Simulation summary

half-Heusler MgCuSb (space group F-43m), r2SCAN structure / LAK + Boltzmann transport with a constant mean free path (remark: the same calculation in r2SCAN missed its lab check) / apparent carrier density from the size of the mean Hall coefficient at 295 K 2.04 ×10²² cm⁻³ / Hall mobility at 295 K per nm of mean free path 0.602 cm²/(V s)
wurtzite GaN with B on 8.33% of the cation sites, (0001) film at -3% biaxial strain, one quasi-random Ga44B4N48 cell / r2SCAN (remark: not checked against measurements; functionals disagree widely) / electromechanical coupling kt² 0.0 %
clean InP (110) facet, reaction Zn (adatom) + In (top layer) → Zn (top layer) + In (adatom) (an adatom's exchange into the top layer), cell cross-section 1.47 nm² parallel to the surface / r²SCAN+rVV10 (remark: not checked against measurements) / reaction energy -0.39 eV
a-Si3N4 with 4.3 NH2/nm² and 4.3 NH/nm², surface Si atom (bonded to 4 N, and to N of the adsorbate; 1.7 Å below the adsorbate-free surface's top heavy atom) beside intact adsorbed HNMe2, adsorbate coverage of 0.86 per nm² / r²SCAN on r²SCAN+rVV10 geometries (remark: one small patch, and a learned potential made the glass; the surface is metastable, as it has a lower form) / Bader charge of Si (ground state) 3.04 e / Bader charge of Si (with the core hole, counting its charge) 2.83 e
amorphous In-Ga-Zn oxide (In:Ga:Zn = 1:1:2), Zn atom (bonded to 4 O; 2.59 Å from the defect) at interstitial H (charge +1; as a hydroxyl; nearest metals Ga at 2.4 Å, Zn at 2.5 Å, Zn at 2.6 Å, Zn at 2.8 Å and Ga at 2.9 Å) / r2SCAN (remark: such values missed their lab check; a learned potential made the glass) / quadrupole coupling C_Q of ⁶⁷Zn -18.0 MHz / field-gradient asymmetry η 0.50
a-InGaZnO4, O atom (bonded to 1 In and 2 Ga; 3.57 Å from the defect) at an O vacancy holding two H (charge +2; as one H on metal and a hydroxyl; the missing O was bonded to 2 In and 1 Ga; nearest metals Ga at 1.8 Å, In at 2.1 Å, In at 3.0 Å, Ga at 3.7 Å and Ga at 3.7 Å) / r2SCAN (remark: such values missed their lab check; a learned potential made the glass; the sign means little, as η is near 1) / quadrupole coupling C_Q of ¹⁷O 3.47 MHz / field-gradient asymmetry η 0.98
the gas-phase reaction WCl5 + Si(NH2)4 → W(NHSi(NH2)3)Cl4 + HCl, second reactant: a molecular model of an amino group; surface modeled: silicon nitride / PBE0-D3(BJ)//ωB97X-D3(BJ) (ωB97X-V for some structures) (remark: not checked against measurements; another of the model's groups binds in the highest saddle, which may lie too low; a far lower saddle may exist; strong spin-orbit coupling is left out) / transition-state enthalpy at 298 K (relative to the separated reactants, doublet path, step 1 of 2) -24.1 kJ/mol
uncovered (111) face of iridium, Ru atom (in C14H17Ru; bonded to 10 C) of the adsorbed product of the step Ru(EtCp)2 → C14H17Ru* + H* (Ru(EtCp)2 dissociates at a C-H bond of an ethyl's CH3), adsorbate coverage of 0.98 per nm² / r²SCAN ΔSCF on r²SCAN+rVV10 geometries (remark: not checked against measurements; the product may have lower forms; less sure for a transition metal in a compound) / initial-state part of the Ru 3d5/2 shift (relative to Ru bonded to 10 C in gaseous Ru(EtCp)2, after adding the adsorbate-free surface's work function) 2.08 eV